adsorbate-free β-Si3N4(10-10), surface Si atom (bonded to 3 N, and to F of the adsorbate; 0.1 Å above the adsorbate-free surface's top heavy atom) beside intact adsorbed HF, at a coverage of 0.76/nm²; PBEsol ΔSCF on r2SCAN+rVV10 geometries (remark: its lab check passed, but had no case like this; at best metastable, as a reacted form is lower); binding energy Eb of the silicon 2p3/2 level with respect to the vacuum level of the surface without adsorbates (calibrated to one measured line): 108.47 eV; ΔBE(Si 2p3/2) vs. the substrate peak: 1.20 eV
Cu2O(111) (clean surface), Si atom (in C3H9Si; bonded to 3 C, and to O of the surface) of reacted SiHMe3 (split into C3H9Si (on O) and OH (with O from the slab, with no bond to the surface)), at a coverage of 0.81/nm²; PBEsol ΔSCF on r2SCAN+rVV10 geometries (remark: its lab check passed, but had no case like this; another termination may be more stable; the surface is metastable, as it has a lower form; includes a rearrangement of the slab; other products may be lower); binding energy Eb of the silicon 2p3/2 level with respect to the vacuum level of the surface without adsorbates (calibrated to one measured line): 106.43 eV
GaN(10-10) (clean surface), Si atom (in H4Si2; bonded to 2 H and Si, and to N of the surface; one of 2 alike) of reacted Si2H6 (split into H4Si2 (on N) and 2 × H (on Ga)), at a coverage of 1.01/nm²; HSE06 ΔSCF on r2SCAN+rVV10 geometries (remark: its lab check passed, but had no case like this; other products may be lower); binding energy Eb of the silicon 2p3/2 level with respect to the vacuum level of the surface without adsorbates (calibrated to one measured line): 106.08 eV
clean Si-Co-Si trilayer-terminated CoSi2(111), surface Si atom (bonded to 3 Co and 3 Si, and to Ta of the adsorbate; level with the adsorbate-free surface's top heavy atom) beside intact adsorbed TaF5, at a coverage of 0.91/nm²; r2SCAN ΔSCF on r2SCAN+rVV10 geometries (remark: its lab check passed, but had no case like this; partly dissociated, with a bond stretched by over 18%); Si 2p3/2 core-level binding energy relative to EF (calibrated against one experimental peak): 98.65 eV; ΔBE(Si 2p3/2) vs. the substrate peak: -0.74 eV; initial-state component of the Si 2p3/2 binding energy shift with respect to the substrate line: -0.46 eV; screening component of the substrate-referenced silicon 2p3/2 binding-energy shift: -0.28 eV